The reaction tBuCOOH → O2CtBu* + H* (by O-H scission, opening one of the surface's Si-N bonds; tBuCOOH = pivalic acid) on amorphous Si3N4 surface with 4.3 NH2 nm⁻² and 4.3 NH nm⁻² (simulation cell cross-section 1.16 nm²) was studied in ωB97M-V//r2SCAN+rVV10 (remark: r2SCAN+rVV10 missed its lab check on barriers; its edge-sharing tetrahedra may be unusually reactive; one patch of a glass that a learned potential made; the slab has a lower form), where its E_TS − E_IS, with the adsorbed state as initial state (IS) equals 0.39 eV and its energy of the transition state with respect to the separated reactants equals -0.63 eV.